clean α-Al2O3(0001) surface, surface Al atom (bonded to 3 O, and to Cl of the adsorbate; 0.3 Å above the adsorbate-free surface's top heavy atom; one of 3 alike) beside intact adsorbed NbCl5, surface coverage 0.73 nm⁻²
functional: HSE06 ΔSCF on r2SCAN+rVV10 geometries
remark: its lab check passed, but had no case like this; at best metastable, as a reacted form is lower
binding energy offset of the aluminum 2p3/2 photoemission peak from the substrate's own peak: 0.27 eV

reaction ZrCp2Cl2* + Al(CH3)3* → ZrCp2Cl* + Al(CH3)3Cl* on Al-terminated D023-ZrAl3(110)
functional: r2SCAN+rVV10//rev-vdW-DF2
remark: this method puts whole depositions too far uphill
surface reaction energy ΔE, each adsorbate in its own cell: 0.36 eV

GaSb:Ge (F-43m, N_Ge = 2.7×10²⁰ cm⁻³, 1.56% of Ga sites), periodically repeated neutral impurity, at the pure host's r2SCAN+rVV10 lattice constants, SOC not included
functional: TASK on r2SCAN geometries
remark: the same calculation in HSE06 missed its lab check; the sampled k-points may miss some valleys
absorption-edge blueshift for the pristine host with as many added electrons and a uniform compensating background: 0.459 eV
Drude effective mass of the pure host with as many conduction electrons on a homogeneous positive background: 0.159 m0
unscreened plasma frequency of the undoped host with the same number of electrons in a jellium background: 1.54 eV

HfSiO4 (I41/amd), B on Si's site next to N on O's site, charge -1, spin 1/2, about Cs symmetry, nucleus: O with 1 Si at 1.62 Å and 2 Hf at 2.11 to 2.25 Å, 2.88 Å from the atom with the most spin, mean of 2 alike
functional: PBEsol on HSE06 geometries
isotropic part of the ¹⁷O hyperfine tensor: -5.47 MHz
anisotropic ¹⁷O hyperfine coupling constant b (A∥ = a + 2b): -3.24 MHz
site spin magnetisation (Voronoi-cell integration): 0.021 electrons

amorphous In-Ga-Zn-O (In:Ga:Zn = 2:1:3), In atom (bonded to 4 O and 1 H; to 5 O without the defect; 1.88 Å from the defect) at interstitial H (charge -1; as H on metal; nearest metals Zn at 1.7 Å, In at 1.9 Å, Zn at 2.9 Å, Zn at 3.4 Å and Ga at 3.5 Å)
functional: r2SCAN
remark: not checked against measurements; a learned potential made the glass; usually not the lowest form at this charge; includes a lasting rearrangement of the glass; without the cell's charged background, about 0.2 eV higher per unit of positive charge; with the core hole its sign may differ
initial-state In 1s binding energy relative to the average for indium in the defect-free film: 0.23 eV
initial-state In 1s core-level binding energy shift relative to the same atom in the defect-free structure: 0.30 eV

ordered Mg0.75Cd0.25Te (P-43m), cadmium-site tungsten (WCd), ordered phase of the alloy
functional: HSE06
closest tungsten–tellurium distance, charge state +2: 2.65 Å
magnitude of the W displacement from its lattice site for defect charge +2: 0.01 Å
closest tungsten–tellurium distance, charge state 0: 2.76 Å
magnitude of the W displacement from its lattice site for defect charge 0: 0.03 Å

sphalerite-type CdTe, cadmium-site lead (PbCd), net magnetization 1 μB (q = +1), 0 μB (q = 0)
functional: HISS + one-dimensional multiphonon theory with HSE06 coupling
remark: other routes probably dominate; depends on where the coupling is taken; such values missed their lab check badly, and real capture can be far faster
hole capture cross-section σp at room temperature via direct multiphonon emission, defect charge q = 0 before capture: 4e-20 cm²

amorphous SiO2 with 4.1 OH per nm², band of the Si-O stretch of O bonded to Hf and Si (mixed with the antisymmetric Hf-O stretch of O bonded to Hf and Si; the lower in wavenumber of 2 such; one mode per cell) at the reacting site after the step (O)2HfCl2* + H2O → (O)2HfCl(OH)* + HCl (earlier: HfCl4 binds at O-H and loses Cl as HCl, then the grafted group loses Cl as HCl to another O-H), 1.5 nm² cell
functional: PBEsol
remark: such values missed their lab check in r2SCAN+rVV10; one small patch, and a learned potential made the glass; the product may have lower forms
harmonic wavenumber: 1002 cm^-1

cubic Y2O3 (Ia-3), defect pair of yttrium-site germanium and hydrogen in an interstitial position (Ge_Y–H_i), charge -1, spin 1/2, on the Y site with 6 O at a mean 2.28 Å, about C1 symmetry, nucleus: O with 3 Y at 2.19 to 2.21 Å, 3.01 Å from the atom with the most spin
functional: DD-PBE0 on HSE06 geometries
remark: this charge is never the stable one
isotropic part of the ¹⁷O hyperfine tensor: -7.70 MHz
anisotropic ¹⁷O hyperfine coupling constant b (A∥ = a + 2b): -2.44 MHz
¹⁷O CQ: -0.68 MHz
site spin magnetisation (Voronoi-cell integration): 0.016 electrons

reaction of WF6 with CH3SH to form W(CH3S)F5 and HF in the gas phase
functional: ωB97M-V//ωB97X-D3(BJ)
Eckart transmission coefficient for the highest-energy transition state at 100 °C: 1.2
Eckart transmission coefficient for the highest-energy transition state at 200 °C: 1.1
Eckart transmission coefficient for the highest-energy transition state at 300 °C: 1.1
Eckart transmission coefficient for the highest-energy transition state at 400 °C: 1.1

t-HfO2:Ho (P42/nmc) with 18.8% Ho on the cation sublattice and 4.69% charge-compensating V_O on the O sublattice, fully relaxed Hf26Ho6O61 supercell, one special quasi-random structure
functional: r2SCAN+rVV10
remark: the tetragonal cell is distorted, and is tetragonal only on average; nearer to cubic than to tetragonal
⟨Z*⟩ of Ho: 3.95 e
⟨Z*⟩ of Hf: 5.21 e
⟨Z*⟩ of O: -2.61 e

(111) BaF2, reaction Ba* + F* + Si(CH3)3(OCH3)(g) → Ba(OCH3)* + SiF(CH3)3(g) at a top Ba atom (originally bonded to 7 F), periodic surface cell, 1.48 nm² in area
functional: HSE06-D3(BJ)//r2SCAN+rVV10
remark: not checked against measurements
reaction energy for uptake of the ligand: 0.30 eV

GaP (F-43m), substitutional Ni on the Ga site at the Ga-core 90° Shockley partial, Burgers vector 1/6⟨112⟩, line along ⟨110⟩, glide plane (111), core structure: glide set, with the double-period reconstruction, one defect per 15.4 Å of line
functional: r2SCAN
distance between Ni and its closest neighboring atom at the core, charge 0: 2.19 Å
q_Löwdin(Ni) at the dislocation core, defect charge q = 0: 0.69 e
m_Hirshfeld(Ni) at the dislocation core, q = 0: 0.76 μ_B
distance of the lowest-energy site from the dislocation core centre, charge state 0: 2.8 Å
excess Voronoi volume, in the undecorated dislocation core, of the lowest-energy site for defect charge 0: 5.8 %

aqueous conversion of [Cd(C2H7O7P2)(H2O)4]⁺ (octahedral, singlet, ligand bound by 1 alcohol OH and 1 phosphoryl O, protonated at coordinated alcohol O and phosphoryl O ×3) to [Cd(C2H7O7P2)(H2O)3]⁺ (octahedral, singlet, ligand bound by 1 alcohol OH and 2 phosphoryl O, protonated at coordinated alcohol O and phosphoryl O ×3), balanced by liquid water; ligand, in any protonation state: 1-hydroxyethane-1,1-diphosphonate
functional: PBE0-D3(BJ)/SMD//B3LYP-D4 with no outer waters
remark: not checked against measurements
standard Gibbs energy difference (products − reactants) at 25 °C: -0.8 kJ/mol

HI* → H* + I* on Si-terminated tetragonal WSi2(112) with 6.4 I/nm² precoverage, slab area 1.24 × 10⁻¹⁴ cm² per cell
functional: harmonic transition-state theory on r2SCAN+rVV10//rev-vdW-DF2
remark: the same calculation in rev-vdW-DF2 missed its lab check on clean surfaces' barriers; the surface itself rearranges
log10 of the forward rate constant in s⁻¹ at 200 °C: 6.1
log10 of the forward rate constant in s⁻¹ at 300 °C: 7.2
log10 of the forward rate constant in s⁻¹ at 400 °C: 7.9
log10(k_rev/s⁻¹) at 300 °C, per site at unit coverages: -0.5
log10(reaction probability per collision from the gas) at 300 °C, site blocking by the layer ignored: -5.0

the reaction CH3OH* → CH3O* + H* on Rh(211) precovered with 1.7 hfac per nm², 1.78 nm² cell, hfac: hexafluoroacetylacetonate
functional: rev-vdW-DF2
remark: the layer has a lower arrangement that the search missed; the search may have missed a lower arrangement of the layer
transition-state O–H bond length for the bond being broken: 1.40 Å
TS imaginary mode frequency with a frozen slab (absolute value): 943 cm^-1
net adsorbate charge at the transition state from Bader analysis: -0.15 e
ZPE difference between transition state and initial state: -0.23 eV

an extra W atom in amorphous Si4O5N2, charge +3, Fermi level at mid-gap, mean over cells' lowest sites
functional: HSE06 on r2SCAN geometries
remark: not checked against measurements; a learned potential made the glass
E_sol vs. isolated W atom: 0.28 eV

vapor-phase ligand metathesis of TaH2Cl3 with BH3 giving TaH3Cl2 and BH2Cl
functional: PBE0-D3(BJ)//ωB97X-D3(BJ)
remark: not checked against measurements
heat of reaction ΔH at 298 K: 48.9 kJ/mol

splitting of chemisorbed C2H5 into adsorbed C2H4 and a hydrogen adatom on Al-terminated Ni2Al3(10-11)
functional: rev-vdW-DF2
remark: not checked against measurements
surface reaction energy ΔE, each adsorbate in its own cell: -0.20 eV

gaseous Se(NHMe)(NEtMe)⁻, doublet, in loosely held pieces, anion of: (ethylmethylamido)(methylamido)selenium
functional: ωB97X-D3(BJ)
remark: the ion is at best metastable
closest Se-N distance: 1.919 Å

(111)B-oriented GaAs with a clean 2×2 surface, reaction Zn(C2H5)2(g) → ZnC2H5* + C2H5* (dissociative adsorption) at two atoms of one trimer (bare As and bare As), slab model with a 1.66 nm² lateral cell
functional: r2SCAN+rVV10
remark: not checked against measurements
E_ads before reaction (negative = bound): -0.51 eV
ΔE_rxn from the separated reactants to the product: -1.25 eV

reaction AlH(CH3)2* → Al(CH3)2* + H* on Al-terminated θ-CuAl2(001) precovered with 2.2 dmap per nm², 1.83 nm² cell, dmap: 1-dimethylamino-2-propoxide
functional: r2SCAN+rVV10//rev-vdW-DF2
remark: the same calculation in rev-vdW-DF2 missed its lab check on clean surfaces' barriers; the surface itself rearranges; it binds differently on the clean surface; the clean surface's cell may differ in width
ETS(covered) − ETS(clean), both relative to the gas phase: 0.18 eV

transition state in the aqueous cleavage of the Hf-O bond of HfF3-OSi(OH)3 (a cluster model of a silicate of Hf) by water, 3 further explicit waters, in pure water, hydrolysis; at this point: Hf-O breaks
functional: B3LYP-D4/C-PCM
d(Hf–O) for the bond to the leaving group: 2.813 Å
absolute value of the imaginary frequency: 102 cm^-1

glassy InGaZnO4, reaction In-O + NH3 → In-NH2 + H-O of one molecule with one In-O bond, at one 2.27 Å bond picked for a low product, with the attacked In bonded to 5 O, and the leaving O to 1 Ga, 2 Zn and 1 In at angles of 90°, 95° and 118° to the bond
functional: r2SCAN+rVV10
remark: this method missed its lab check on reaction energies; a learned potential made the glass; other bonds change too; the search is unsure in glasses with a metal; the attacked bond doesn't fully break; includes a lasting rearrangement of the glass
overall reaction energy from the free gas molecule and guest-free glass to the product (negative if downhill): -0.20 eV